Calculated properties

[ωB97M-V/SMD//B3LYP-D4] Si–O bond cleavage by aqueous OH⁻ in the low-k organosilicate cluster model Si(CH3)2(OH)-OSiH3, 3 extra explicit H2O, [etchant] = 1 M, associative pathway (remark: this method missed its lab check): gas-phase electronic part of the Gibbs energy barrier at 25 °C = 42.4 kJ/mol, continuum solvation part of the Gibbs energy barrier at 25 °C = 13.9 kJ/mol, zero-point part of the Gibbs energy barrier at 25 °C = -1.4 kJ/mol, thermal enthalpy part of the Gibbs energy barrier at 25 °C = -3.7 kJ/mol, entropic (-TΔS) part of the Gibbs energy barrier at 25 °C = 10.1 kJ/mol